At the PET-MAD-S 1.6+D3(BJ) (machine-learned potential) level, N replacing Si (NSi) in Ra$_{2}$Si (Fm$\bar{3}$m) (1 of 8 replaced) shows a substitutional energy of 1.3 eV.
At the r2SCAN+rVV10 level, Lu replacing Ti (LuTi) (14-fold site) in Ti$_{2}$Ni (Fd$\bar{3}$m) (1 of 16 replaced) shows a substitutional energy of 0.5 eV.
According to MACE-MPA-0 (machine-learned potential), Ge replacing Si (GeSi) (site 2 of 2) in Hf$_{3}$Si$_{3}$N$_{8}$ (C2) (1 of 6 replaced) has a substitutional energy of 1.7 eV.
At the r2SCAN+SOC level, Ge replacing Si (GeSi) (8-fold site) in Nb$_{5}$Si$_{4}$ (P6$_{3}$/mcm) (1 of 16 replaced) shows a substitutional energy of 0.6 eV.
According to PET-OMat-S+D3(BJ) (machine-learned potential), Cs substituting for Ba in K2BaBiH (P2/m) (1 in 6) has a substitutional energy of 0.9 eV.
At the r2SCAN+rVV10 level, a substitutional Se impurity (SeC) in rhombohedral graphite (C) (1 of 50 replaced) (remark: doubtful: a reported test of magnetic order or of stability may not show what is said of it) shows a substitutional energy of 5.6 eV.
At the r2SCAN+rVV10 level, P replacing Te (PTe) (site 1 of 4) in Sn$_{5}$Te$_{7}$ (P$\bar{3}$m1) (1 of 21 replaced) shows a substitutional energy of 0.8 eV.
According to DFT (PBEsol), Cu replacing Fe (CuFe) in FeIn$_{2}$O$_{4}$ (I4$_{1}$/amd) (1 of 4 replaced) has a substitutional energy of 0.2 eV.